DFT results

Task: estimate the PBE+D3(BJ) result for TiMo2ReS8 [No. 25] (-1% biaxial strain parallel to (010)).
Answer: first-shell Re bond distance (max.) 2.391 angstrom and strain perpendicular to the (010) plane 0.142 %

Q: What does GGA-PBE give for Re3B [No. 63]?
A: The first-shell Re bond distance (max.) is 2.248 angstrom.

Task: estimate the GGA-PBEsol result for W3Re [No. 71].
Answer: first-shell Re bond distance (max.) 2.736 angstrom

Q: What does PBE+D3(BJ) give for Mo3ReS8 [No. 44] (-0.5% biaxial strain parallel to (010))?
A: The first-shell Re bond distance (max.) is 2.403 angstrom and the strain perpendicular to the (010) plane is 0.220 %.

Task: estimate the GGA-PBEsol result for TaVRe [No. 74] (ε_[001] = -1%, uniaxial).
Answer: first-shell Re bond distance (max.) 2.582 angstrom and ⟨ε_⊥⟩ 0.394 %

Q: What does PBE+D3(BJ) give for Mo3ReS6Se2 [No. 8] (-1.5% biaxial strain parallel to (100))?
A: The first-shell Re bond distance (max.) is 2.540 angstrom and the strain perpendicular to the (100) plane is 0.682 %.

Task: estimate the GGA-PBE result for YRe2SiC [Cmcm].
Answer: first-shell Re bond distance (max.) 1.943 angstrom

Task: estimate the GGA-PBEsol result for RePtS2Te2 [No. 44] (-1% biaxial strain parallel to (100)).
Answer: first-shell Re bond distance (max.) 2.786 angstrom and strain perpendicular to the (100) plane 0.397 %

Task: estimate the GGA-PBE result for Zr4V4W3Re [C2/m] (+2% uniaxial strain along [100]).
Answer: first-shell Re bond distance (max.) 2.636 angstrom and ⟨ε_⊥⟩ -0.724 %